DFT results

Nd5Bi3 (P63/mcm) was studied in r²SCAN, where its bulk modulus equals 58 GPa.
Mn6Fe7 (No. 139) was studied in r²SCAN, where its net magnetization equals 0.0 μB per atom.
Within r²SCAN+rVV10, the (011) surface of α-CdSO4 (Pmn21) is found to have a surface energy of 0.5 J m⁻².
Within r²SCAN+rVV10, h-BN-type zinc(II) oxide (No. 194) is found to have an E_form of -1.6 eV per atom. As measured, ZnO (zincite, P63mc) has a formation enthalpy of -348.3 kJ/mol, or -1.805 eV/atom (298 K).
Ba6Mg23 (No. 225) was studied in r²SCAN, where its shear elastic modulus equals 18 GPa and its elastic modulus equals 43 GPa.
BiAlTeO6 (P312) was studied in HSE, where its E_form equals -1.7 eV per atom.
Within HSEsol, AgMg2GaTe4 (I-42m) is found to have a calculated smallest valence-to-conduction band separation at the same k-point of 2.13 eV, a calculated E_gap with SO coupling of 1.89 eV, a mass density of 4.87 g/cm^3 and an energy relative to competing phases of 12 meV atom⁻¹.
Sb5Se8 (No. 216) was studied in r²SCAN+rVV10, where its net magnetization equals 0.0 μB per atom.